DFT results

compound  space group  system  method  result
silver aluminate  R3m, #160  at 3 GPa  DFT-PBE  hole mass (harmonic mean over directions) 1.328 m_e
ScZn3C2  P6/mmm  -  DFT-PBE  density 5.862 g/cm³; mean distance to the nearest neighbour 2.336 Å; lattice constant a 5.160 Å; lattice constant c 3.257 Å; mean distance from the Sc site to its 20 nearest neighbours 3.050 Å
NaNdS$_2$  R-3m, #166  under biaxial strain of +0.5% in the (0001) plane  DFT-PBE  largest spin moment on one atom 3.020 μB; energy relative to the unstrained cell 0.373 meV/atom; mean in-plane stress, positive in tension 0.485 GPa
cadmium metaarsenate  P-31m, #162  under biaxial strain of +3% in the (0001) plane  DFT-PBEsol  strain normal to the (0001) plane -2.518 %